{"compound": "Si3N4 on the polar faces of Al0.25Ga0.75N", "system": "Si atom (bonded to 1 H at 1.48 Å and 3 N at 1.65 to 1.78 Å; bonded to the added H; 2.1 Å into the amorphous Si3N4 from the interface at the metal face (0001) of Al0.25Ga0.75N) at interstitial H (charge -1; 0.9 Å into the amorphous Si3N4 from the interface at the metal face (0001) of Al0.25Ga0.75N) in a stack", "method": "HSE06 ΔSCF", "remark": "atoms' shifts narrowly missed their lab check; one small model of the interface; a bond of the stack has broken; the frozen core made Si's shifts 12% too large in test molecules", "Si 2p core-level shift relative to the same atom in the defect-free structure [eV]": -0.40}